DFT results

Task: estimate the r2SCAN meta-GGA result for hexagonal BeHoSi [P-6m2].
Answer: ω_log (r2SCAN) 27.6 meV and r2SCAN product λ⟨ω²⟩ of EPC constant and mean square phonon frequency 410 meV²

Task: estimate the r²SCAN+U result for triclinic Fe8Ca7LiTe8O48 [P1].
Answer: formation enthalpy -1.75 eV per atom

Q: What does r2SCAN meta-GGA give for tetragonal Zr12Sn2RuO32As [I-42m]?
A: The maximum local magnetic moment is 3.00 μB, the net magnetization is 0.00 T and the magnetic energy difference ΔE = E_other − EFM (lowest-energy other order) is -2.6 meV per magnetic atom.

Task: estimate the r2SCAN meta-GGA result for Na3NiHfV3O12 [Ia-3].
Answer: shear elastic modulus 44 GPa and Young modulus 113 GPa